First-principles data

formula; space group; case; theory; remark; result
tetragonal WSi₂; I4/mmm, tetragonal; solute Cd atoms, chemical potentials bounded by the elemental phases or spontaneous vacancy formation, competing compounds not considered; optB86b-vdW on r2SCAN geometries; "the same calculation in r2SCAN missed its lab check; may not be converged with the cell's size; this route is in doubt"; "equilibrium activation energy of diffusion by Si vacancies, from its most stable site (W-rich) 2.26 eV; equilibrium activation energy of diffusion by Si vacancies, from its most stable site (Si-rich) 2.73 eV"
orthorhombic ZrSi₂; Cmcm, orthorhombic; solute Li atoms, chemical potentials bounded by the elemental phases or spontaneous vacancy formation, competing compounds not considered; RPBE on r2SCAN geometries; the same calculation in r2SCAN missed its lab check; "equilibrium activation energy of diffusion by Si vacancies, from its most stable site (Zr-rich) 1.27 eV; equilibrium activation energy of diffusion by Si vacancies, from its most stable site (Si-rich) 2.10 eV"
orthorhombic NiSi; Pnma, orthorhombic; solute Bi atoms, chemical potentials bounded by the elemental phases or spontaneous vacancy formation, competing compounds not considered; r2SCAN; this method missed its lab check; "equilibrium activation energy of diffusion by Si vacancies, from its most stable site (Ni-rich) 1.46 eV; equilibrium activation energy of diffusion by Si vacancies, from its most stable site (Si-rich) 2.40 eV"
orthorhombic RhSi; Pnma, orthorhombic; solute La atoms, chemical potentials bounded by the elemental phases or spontaneous vacancy formation, competing compounds not considered; RPBE on r2SCAN geometries; "the same calculation in r2SCAN missed its lab check; may not be converged with the cell's size; this route is in doubt"; "equilibrium activation energy of diffusion by Si vacancies, from its most stable site (Rh-rich) 1.33 eV; equilibrium activation energy of diffusion by Si vacancies, from its most stable site (Si-rich) 4.10 eV"
hexagonal TaSi₂; P6₂22, hexagonal; solute Sb atoms, chemical potentials bounded by the elemental phases or spontaneous vacancy formation, competing compounds not considered; optB86b-vdW on r2SCAN geometries; the same calculation in r2SCAN missed its lab check; "equilibrium activation energy of diffusion by Si vacancies, from its most stable site (Ta-rich) 1.76 eV; equilibrium activation energy of diffusion by Si vacancies, from its most stable site (Si-rich) 2.44 eV"